Calculated properties

Formula & Case & Method & Remark & ΔE relative to on-surface B [eV] \\
\hline
B at a subsurface interstitial site of Si-terminated tetragonal WSi$_{2}$(112) & 1.2 B nm⁻², minimum-energy subsurface site no deeper than 2.15 Å & RPBE on rescaled rev-vdW-DF2 geometries & the same calculation in rev-vdW-DF2 missed its lab check on pure metals; reference state: metastable, as a structure with a displaced host atom lies lower & -0.53 \\